Calculated properties

Formula  Space group  Case  Method  γ_surf [J m⁻²]
tetragonal Zn4MgTe5  I-4  (120) face  r2SCAN+rVV10  0.4
orthorhombic ThSr2O4  Pbam  (111) face  DFT (r2SCAN)  1.0
triclinic ZnCu2SiSe2S2  P1  (01-1) face  DFT (r2SCAN)  0.5
orthorhombic InPt4Sc3  Pmma  (110) face  DFT (r2SCAN)  1.4
monoclinic CuY4Te8  Pc  (001) face  r2SCAN+rVV10  0.6
tetragonal AlCd2AgTe4  I-42m  (110) face  DFT (r2SCAN)  0.3
α-AlCaF5  -  (010) face  r2SCAN+rVV10  0.8
monoclinic InTeS  P21/c  (011) face  r2SCAN+rVV10  0.4
orthorhombic In4NiCa  Cmcm  (150) face, no spin  r2SCAN+rVV10  1.0
half-Heusler TiPtSn  F-43m  (100) surface  r2SCAN+rVV10  2.2
monoclinic NiBiO3  P21/c  (110) face  r2SCAN+rVV10  1.3
orthorhombic Ni4Ca3Si4  Immm  (100) face, no spin  DFT (PBEsol)  1.3
tetragonal Nb3K4O10  I4/mmm  (001) face  DFT (r2SCAN)  0.2
Ru5Rh3  Pmm2  (011) surface  r2SCAN+rVV10  3.4
orthorhombic MnLuSi  Pnma  (101) face  DFT (r2SCAN)  1.5
1T-SiS2  P-3m1  (0001) surface  DFT (r2SCAN)  0.0
orthorhombic Ru3Co  Cmmm  (001) face  DFT (r2SCAN)  2.9
hexagonal Be4IrV  P63mc  (11-20) face  DFT (r2SCAN)  2.7
tetragonal Sn2Ag2Ba  I4/mmm  (112) face  r2SCAN+rVV10  0.8
tetragonal SnAl4Sb2Te  I-42m  (211) face  r2SCAN+rVV10  0.8
monoclinic ZnCu2GeTeS3  Cm  (001) face  DFT (r2SCAN)  0.4
MgAl2GeN4  I-42m  (103) surface  DFT (r2SCAN)  2.6
hexagonal Ga2Mg3La  P6/mmm  (21-31) face  DFT (r2SCAN)  0.9
orthorhombic FeZrSi  Pnma  (102) face  DFT (r2SCAN)  2.4